DFT results

Within PBEsol, LuCd2 (space group P6/mmm, hexagonal) (at the r2SCAN equilibrium geometry) (remark: the lattice has imaginary phonons at 295 K in one or more functionals) is found to have a vF (Fermi-surface average) of 7.47 ×10⁵ m/s. Sn_i migration in GaN (path: the lowest for long-range travel within one plane, charge +2) was studied in PBEsol (remark: not checked against measurements), where its diffusion barrier equals 1.16 eV. the exchange reaction HfI4(g) + AlCl3(g) → HfClI3(g) + AlCl2I(g) was studied in PBE0-D3(BJ)//ωB97X-D3(BJ) (remark: not checked against measurements), where its enthalpy change from reactants to products at 298 K equals -4.3 kJ mol⁻¹. An O atom (bonded to 3 Ga at 1.89 to 1.95 Å) in amorphous phase of In-Ga-Zn-O with 2:3:1 cation stoichiometry (quenched, defect-free, sample ID 2) was studied in LAK on r2SCAN geometries (remark: such values missed their lab check; a learned potential made the glass), where its NQCC C_Q for ¹⁷O equals 4.45 MHz. interstitial B at the Σ9 (221)[1-10] symmetric tilt grain boundary in CsCl-type NiAl (1.35 solute atoms per nm²) was studied in PBEsol (remark: not checked against measurements; a lower structure may exist), where its E_seg (best site, relative to the matching site in bulk NiAl, negative if bound) equals -1.93 eV. An In atom (with a share of the trapped electrons; neighbours O at 2.15, 2.16, 2.16, 2.27 and 2.52 Å; nearest metal In at 3.09 Å; 1.73 Å from the defect) at an O vacancy (charge 0; the missing O was bonded to 3 In and 1 Zn; nearest metals In at 1.7 Å, In at 2.1 Å, Zn at 2.4 Å, In at 2.7 Å and Zn at 3.1 Å) in amorphous phase of In-Ga-Zn-O with 4:2:3 cation stoichiometry was studied in LAK on r2SCAN geometries (remark: such values missed their lab check, which had only other elements; a learned potential made the glass; it may ionize in a larger cell), where its quadrupole coupling constant C_Q of ¹¹⁵In equals 109 MHz and its asymmetry parameter of the nuclear quadrupole interaction equals 0.85. Within r2SCAN, an O vacancy near the interface of the (001) face of monoclinic HfO2 on amorphous SiO2 (2.5 Å into the monoclinic HfO2 from interface 1, at a site bonded to 4 Hf, Fermi level at the VBM of monoclinic HfO2, against O2 molecules) (remark: one site in one model; not checked against measurements) is found to have a defect formation energy in charge state +2 of 1.01 eV, a defect formation energy in charge state +1 of 3.82 eV, a defect formation energy in charge state 0 of 6.56 eV, a defect formation energy in charge state -1 of 10.82 eV and a defect formation energy in charge state -2 of 15.51 eV. Within B2GP-PLYP-D3(BJ)//ωB97X-D3(BJ), the gas-phase ion-pair dissociation e⁻ + RuH2F2 → RuH2F⁺ (rearranged) + F⁻ + e⁻ (remark: not checked against measurements) is found to have a thermochemical onset at 0 K of 9.69 eV.